| Compound | Space group | Case | Method | Remark | Result |
|---|---|---|---|---|---|
| monoclinic Sc<sub>2</sub>Ga<sub>3</sub>BN<sub>6</sub> | No. 8 | on the lattice of Sc2Al3BN6 | DFT (PBE) | - | calculated smallest direct gap 2.263 eV |
| trigonal InScNAs | No. 156 | - | DFT (PBEsol) | doubtful: the gap is so narrow that the bands may be crossed or inverted | calculated energy band gap 0.12 eV |
| trigonal ordered In<sub>0.5</sub>Ga<sub>0.5</sub>Sb | No. 156 | at 2 GPa | DFT-LDA | without LO-TO splitting | highest phonon wavenumber at q = 0 (without LO–TO splitting) 225 1/cm |
| monoclinic La<sub>2</sub>LuAlO<sub>6</sub> | No. 12 | +0.8% uniaxial strain along [001] | HSE06@PBE | - | calculated smallest direct gap 6.122 eV |